Formula & Space group & Method & Remark & Result \\
\hline
TiNbNiAu & P4mm, tetragonal & r²SCAN & metallic, and in good metals electrons carry most of the heat & bulk-to-shear modulus ratio 2.41; speed of longitudinal sound waves 5.13 km s⁻¹; speed of sound (transverse waves) 2.65 km s⁻¹; v$_m$ 2.97 km s⁻¹; θ$_D$ 355 K; amorphous limit of the lattice thermal conductivity 0.93 W m⁻¹ K⁻¹ \\
Ti$_4$ZnPN$_2$ & P-6m2, hexagonal & r²SCAN & - & imaginary part of the dielectric constant due to interband transitions at 3 eV 14; imaginary part of the dielectric constant due to interband transitions at 5 eV 11 \\
HfTiMn & Imma, orthorhombic & r²SCAN & - & average QTAIM charge of Hf 0.79 e; average QTAIM charge of Ti 0.44 e; average QTAIM charge of Mn -1.23 e \\
Ca$_2$NbN$_3$ & C2/c, monoclinic & HSE06 & - & calculated bandgap energy 1.9 eV \\
La$_2$MgPd$_3$Sn$_4$ & P-4m2, tetragonal & r²SCAN & - & imaginary part of the dielectric constant due to interband transitions at 0.5 eV 52; imaginary part of the dielectric constant due to interband transitions at 0.75 eV 29; imaginary part of the dielectric constant due to interband transitions at 1 eV 19; imaginary part of the dielectric constant due to interband transitions at 1.25 eV 16; imaginary part of the dielectric constant due to interband transitions at 1.5 eV 17; imaginary part of the dielectric constant due to interband transitions at 2 eV 16 \\
Mg$_3$BiSb & P-1, triclinic & r2SCAN+rVV10 & - & hole effective mass along a 0.19 m_0; hole mass 16° off [01−1] 1.6 m_0; hole mass 15° off [011] 3.8 m_0 \\
TaNb$_4$Al & C2/m, monoclinic & r²SCAN & - & V/N 18 Å^3/atom \\
CaYCuTe$_2$Se & Cmcm, orthorhombic & HSE06 & - & calculated bandgap energy 1.2 eV \\
Hf$_2$TaMn$_3$ & P6$_3$/mmc, hexagonal & r²SCAN & - & 5d orbital population per Hf atom (occupied states) 3.1; centroid of the occupied Hf 5d PDOS (E$_F$ = 0) -1.80 eV; 5d orbital population per Ta atom (occupied states) 4.3; centroid of the occupied Ta 5d PDOS (E$_F$ = 0) -1.87 eV; 3d orbital population per Mn atom (occupied states) 5.7; centroid of the occupied Mn 3d PDOS (E$_F$ = 0) -2.37 eV \\
KAgBr6 & P-1 & r2SCAN+rVV10 & - & formation energy per atom -0.6 eV/atom \\
C$_{10}$H$_{10}$Cl$_2$O$_3$ & P2$_1$, monoclinic & r2SCAN+rVV10 & - & hole mass along the b-axis 2.7 m_0; hole effective mass at 2° from the a axis 4.6 m_0; hole mass 2° off the ab-plane normal 38 m_0 \\
KAuGeS$_3$ & P2$_1$/c, monoclinic & HSE06 & - & calculated minimum vertical gap between the valence and conduction bands 3.21 eV; bandgap calculated with spin–orbit coupling (SOC) 3.02 eV; calculated minimum direct band gap with spin-orbit coupling 3.05 eV \\